formula & space group & system & theory & remark & result \\
\hline
trigonal ZnSn2Te3 & P-3m1, #164 & - & GGA-PBE & doubtful & DOS near E_F (about ±0.2 eV) 0.201 states/eV per atom \\
tetragonal Pb2CuZr & P4/nmm, #129 & +3.6% (001) biaxial strain & GGA-PBE & - & DOS near E_F (about ±0.2 eV) 0.548 states/eV per atom \\
tetragonal AgInO & P4/mmm, #123 & - & GGA-PBEsol & - & DOS near E_F (about ±0.2 eV) 0.184 states/eV per atom; c11 92.48 GPa; c12 78.38 GPa; c13 59.23 GPa; c33 216.0 GPa; c44 2.87 GPa \\
tetragonal NiIr2Si6 & I4/mmm, #139 & - & r²SCAN & - & DOS near E_F (about ±0.2 eV) 0.249 states/eV per atom \\
D022 Al3Ta & - & using the MoAl3 cell parameters & GGA-PBE & - & DOS near E_F (about ±0.2 eV) 0.148 states/eV per atom \\
monoclinic AsSb3 & Cm, #8 & +1% biaxial (100) strain at constant perpendicular cell length & LDA & doubtful: a control may not isolate what it is meant to, or may not be quite as described & DOS near E_F (about ±0.2 eV) 0.185 states/eV per atom; mean Fermi velocity ⟨v_F⟩ 4.952 10⁵ m/s; strain energy E_s 3.045 meV/atom; average in-plane stress (tensile positive) 0.990 GPa \\
tetragonal Al5Pt & P4/mmm, #123 & - & LDA & - & DOS near E_F (about ±0.2 eV) 0.381 states/eV per atom \\
Ni2AuIn3 & Cmmm & - & rSCAN & - & DOS near E_F (about ±0.2 eV) 0.493 states/eV per atom \\
rhombohedral Ir2ScY4Mg & R-3m, #166 & - & LDA & - & DOS near E_F (about ±0.2 eV) 0.890 states/eV per atom \\
trigonal VTiHfN3 & P3m1, #156 & - & rSCAN & - & DOS near E_F (about ±0.2 eV) 0.481 states/eV per atom \\
Cr4AlSnC2 & P-6m2 & - & PBE+D2 & - & DOS near E_F (about ±0.2 eV) 0.913 states/eV per atom; DOS spin polarization near E_F -10.28 %; maximum local spin moment 0.496 μB \\
monoclinic PtVS4 & P2/m, #10 & - & PBE+D3(BJ) & - & DOS near E_F (about ±0.2 eV) 0.422 states/eV per atom; DOS spin polarization near E_F 75.39 %; maximum local spin moment 1.137 μB \\
tetragonal NbTiBa2O6 & P4/mmm, #123 & +2% (001) biaxial strain & optB88-vdW & - & DOS near E_F (about ±0.2 eV) 0.234 states/eV per atom; strain energy E_s 10.55 meV/atom; average in-plane stress (tensile positive) 6.390 GPa \\
tetragonal CrNb2Hf2N5 & I4/mmm, #139 & -2.4% (001) biaxial strain & GGA-PBE & - & DOS near E_F (about ±0.2 eV) 0.369 states/eV per atom; DOS spin polarization near E_F 14.07 %; maximum local spin moment 2.179 μB \\
orthorhombic PdPt3Mo2 & Pmm2, #25 & +2% biaxial (001) strain at constant perpendicular cell length & LDA (VWN) & - & DOS near E_F (about ±0.2 eV) 0.650 states/eV per atom \\
Ni2In-type Mn2Sn & P63/mmc & - & GGA-PBE & - & DOS near E_F (about ±0.2 eV) 0.625 states/eV per atom; maximum local spin moment 3.027 μB \\
orthorhombic NiPtFe2 & Pmmm, #47 & - & PW91 & - & DOS near E_F (about ±0.2 eV) 0.601 states/eV per atom; mean Fermi velocity ⟨v_F⟩ 4.361 10⁵ m/s; DOS spin polarization near E_F -48.77 %; maximum local spin moment 2.750 μB \\
body-centered cubic Mo & - & +0.75% (001) biaxial strain & RPBE & - & DOS near E_F (about ±0.2 eV) 0.629 states/eV per atom; mean Fermi velocity ⟨v_F⟩ 7.777 10⁵ m/s \\
Zr2SnO3 & P-6m2 & - & GGA-PBEsol & - & DOS near E_F (about ±0.2 eV) 0.522 states/eV per atom \\
tetragonal SbAl & I4_1/amd, #141 & - & WC & - & DOS near E_F (about ±0.2 eV) 0.526 states/eV per atom; mean Fermi velocity ⟨v_F⟩ 10.30 10⁵ m/s \\
rhombohedral In2NAs & R3m, #160 & -0.8% (0001) biaxial strain & GGA-PBE & - & DOS near E_F (about ±0.2 eV) 0.149 states/eV per atom; strain energy E_s 1.208 meV/atom; average in-plane stress (tensile positive) -0.978 GPa \\
orthorhombic CrGe2S3 & Immm, #71 & uniaxial [001] strain of +2.4% & LDA & - & DOS near E_F (about ±0.2 eV) 0.264 states/eV per atom; DOS spin polarization near E_F 98.22 %; maximum local spin moment 3.904 μB \\
cubic ordered Sn0.5Ge0.5 & F-43m, #216 & -1.5% biaxial (110) strain at constant perpendicular cell length & LAK & - & DOS near E_F (about ±0.2 eV) 0.006 states/eV per atom \\
tetragonal TaSi2 & I4/mmm, #139 & - & optB88-vdW & - & DOS near E_F (about ±0.2 eV) 0.280 states/eV per atom \\